Calculated properties

Q: What does r2SCAN give for Mn solute atom in the Σ9 (114)/[1-10] symmetric tilt GB of face-centred cubic Rh (most stable site, solute coverage of 1 atom per 1.23 nm²)?
A: The nearest Rh neighbor distance of the Mn solute is 2.67 Å, the net atomic charge of the Mn solute (Bader) is 0.93 e, the Hirshfeld-partitioned magnetic moment of solute Mn is 3.99 μB and the Voronoi polyhedral volume of the Mn solute atom is 15.3 Å³.